DFT results

Formula, Symmetry, System, Method, Remark, Result
the aqueous cleavage of the Si-N bond of Si(CH3)2(NH2)-NHSiH3 (a cluster model of SiCN) by H2PO4⁻, -, "3 further explicit waters, etchant at 1 mol/L, associative path", ωB97M-V/C-PCM//B3LYP-D4, this method missed its lab check, "Gibbs energy of the reactant complex relative to the separated reactants (25 °C) 22.8 kJ/mol; Gibbs energy of the first transition state relative to the separated reactants (Si-O forms, 25 °C) 62.1 kJ/mol; Gibbs energy of the first intermediate relative to the separated reactants (adduct, 25 °C) 8.8 kJ/mol; Gibbs energy of the second transition state relative to the separated reactants (H transfer, 25 °C) 26.6 kJ/mol; Gibbs energy of the second intermediate relative to the separated reactants (adduct, 25 °C) 12.7 kJ/mol; Gibbs energy of the third transition state relative to the separated reactants (Si-N breaks, 25 °C) 22.4 kJ/mol"
amorphous Ta2O5 between TiN(001) electrodes with 5.2 more O per nm², -, N atom (bonded to 4 Ti at 2.08 to 2.17 Å and 1 Al at 2.09 Å; bonded to the added Al; in the electrode's outer plane) at Al on Ti's site (0.3 Å outside the electrode's outer plane) in a stack, r2SCAN ΔSCF, atoms' shifts narrowly missed their lab check; one small model of the interface, "core-level N 1s binding energy (from the Fermi level, calibrated to one measured line) 396.24 eV; core-level N 1s binding-energy shift (relative to the mean line inside the electrode without the defect) -1.02 eV"
one Sr interstitial in porous carbon-doped oxide (SiCOH) with a methyl-to-Si ratio of 2/3, -, Fermi level at the middle of the band gap, r²SCAN, not checked against measurements; the glass is a bond-switching model, most stable charge state 2 e
H-free amorphous silicon oxycarbide with 9 at.% C (Si42C10O64 model), -, "reaction Si-O + CH3OH → Si-OCH3 + H-O of one molecule with one Si-O bond, single typical site: bond length 1.66 Å, Si under attack with 3 O and 1 C neighbors, departing O with 2 Si neighbors and a bond angle of 129°", r2SCAN on r2SCAN+rVV10 geometries, not checked against measurements; the glass is a bond-switching model, energy of the molecule beside the bond before it reacts (relative to the free gas and the empty glass) -0.27 eV
amorphous In-Ga-Zn oxide (In:Ga:Zn = 2:1:3), -, "O atom (neighbours Zn at 1.96 Å (which has 4 O), Zn at 1.98 Å (4 O), In at 2.08 Å (5 O), In at 2.51 Å (6 O)), defect-free, quenched sample 2, 1 eV broadening, energy scale calibrated to ZnO's measured peak", r2SCAN with half a core hole, not checked against measurements; a learned potential made the glass, peak cross-section of the O K-edge absorption (1st of 4 peaks) 0.94 Mb; peak cross-section of the O K-edge absorption (2nd of 4 peaks) 0.78 Mb; peak cross-section of the O K-edge absorption (3rd of 4 peaks) 1.03 Mb; peak cross-section of the O K-edge absorption (4th of 4 peaks) 0.44 Mb
clean (110)-oriented GaAs surface, -, "surface Ga atom (bonded to 3 As, and to O of the adsorbate; 0.5 Å below the adsorbate-free surface's top heavy atom) beside intact adsorbed H2O2, adsorbed at an areal density of 0.74/nm²", HSE06 ΔSCF on r2SCAN+rVV10 geometries, "its lab check passed, but had no case like this; at best metastable, as a reacted form is lower", core-level Ga 2p3/2 binding-energy shift (relative to the substrate's own line) 0.22 eV
elemental silicon-I, -, "(Al_Si–Cr_i) defect complex, minimum-energy configuration at every charge state", HSE06, -, lowest principal value of the elastic dipole (positive if it expands the crystal) (charge 0) 7.2 eV; middle principal value of the elastic dipole (positive if it expands the crystal) (charge 0) 7.2 eV; highest principal value of the elastic dipole (positive if it expands the crystal) (charge 0) 9.0 eV
amorphous Sc2O3 with one added Mo atom, -, "defect charge +4, ensemble average over cells", r²SCAN, a learned potential made the glass, Bader charge of Mo (at the start of migration) 2.27 e; net spin moment (at the start of migration) 2 μB; distance from Mo to its nearest atom (at the start of migration) 1.99 Å; strain energy of the glass (at the start of migration) 8.04 eV
reaction IrCl(CO)* → IrCl* + CO* on Si-terminated IrSi(011) (axes b < a < c) precovered with 2.5 Cl per nm², -, A = 1.57 nm², r2SCAN+rVV10//rev-vdW-DF2, the same calculation in rev-vdW-DF2 missed its lab check on clean surfaces' barriers, "reverse activation barrier from the separately adsorbed products 0.57 eV; energy of the transition state less that on the clean surface, both relative to the gas 0.13 eV"
"SiCl3I–MoSi2(110) adsorption system (tetragonal substrate, molybdenum/silicon surface termination)", -, -, detailed balance with unit sticking on RPBE//rev-vdW-DF2, the same calculation in rev-vdW-DF2 missed its lab check on binding energies, log10 of the desorption rate constant in s⁻¹ (200 °C) 9.2; log10 of the desorption rate constant in s⁻¹ (300 °C) 10.5; log10 of the desorption rate constant in s⁻¹ (400 °C) 11.3
zinc-blende SiGe, F-43m, "C on Si's site next to a vacancy of Si, an ordered alloy, charge -1, Cs symmetry, local vibrational mode: the 3rd highest of 3", r²SCAN, the ground state's spin is unsure; a nearby empty level may soften the modes too much; the cell may be too small, "harmonic wavenumber 501 cm-1; harmonic wavenumber (64-site cell, one k-point) 529 cm-1; harmonic wavenumber (¹³C in place of ¹²C at the defect's C) 483 cm-1"
4H-SiC, P63mc, "P on Si's site next to vanadium (V, which isn't a vacancy) on Si's site, 4H polytype, charge +1, spin 1/2, on the quasi-cubic site of Si and the quasi-cubic site of Si, about C1 symmetry, nucleus: P with 4 C at 1.78 to 1.82 Å, part of the defect, 3.12 Å from the atom with the most spin", HSE06, the isotropic part lacks core polarization, principal ³¹P hyperfine value (smallest in size) 70.5 MHz; principal ³¹P hyperfine value (middle in size) 71.3 MHz; principal ³¹P hyperfine value (largest in size) 86.6 MHz